Formula; Space group; Functional; Result
mixed-valence perovskite AuBr₃Cs; -; r2SCAN+rVV10; "ρ 5.69 g/cm^3; signed distance to the hull of all other phases (positive above) -47 meV per atom; cohesive energy 2.83 eV atom⁻¹"
W2CuSn; P3; r2SCAN meta-GGA; "ρ 11.81 g/cm^3; signed distance to the hull of all other phases (positive above) 73 meV per atom; cohesive energy 5.70 eV atom⁻¹; electronic DOS g(EF) 0.32 per eV per atom"
Fe₈Ge₃Ti₅; Pm-3m; r2SCAN meta-GGA; formation energy per atom -0.26 eV atom⁻¹
La2ScNi2PtC4; Cm; r2SCAN meta-GGA; magnetic moment per atom 0.00 μB/atom
CuO₂Pd; Pmm2; r2SCAN meta-GGA; "largest atomic magnetic moment 0.58 Bohr magnetons; magnetization 0.00 T; magnitude of the spin polarization at the Fermi level 0.00 %; energy of the lowest non-ferromagnetic order relative to the ferromagnetic state -19 meV per magnetic atom"
L11 AgPt; -; r2SCAN meta-GGA; "ρ 15.70 g/cm^3; cohesive energy 4.36 eV atom⁻¹; electronic DOS g(EF) 0.385 per eV per atom"
B₉Ti₅W; Cmcm; r2SCAN meta-GGA; "ρ 6.24 g/cm^3; signed distance to the hull of all other phases (positive above) 4 meV per atom; cohesive energy 6.82 eV atom⁻¹; electronic DOS g(EF) 0.17 per eV per atom"
Sb₄Si; P2/c; r2SCAN+rVV10; formation energy per atom 0.04 eV atom⁻¹